Computed values

Calculations on the isolated Mg adatom on Zn(0001) at an A step (square microfacet) with DFT-PBEsol (remark: the same calculation in r2SCAN+rVV10 missed its lab check on barriers) yield a step-edge diffusion barrier (hopping along the step's foot) of 0.087 eV, a barrier for adatom descent by rolling over the step edge, from the upper-edge site of 0.034 eV and an exchange barrier for interlayer transport down the step, measured from the upper-edge site of 0.009 eV.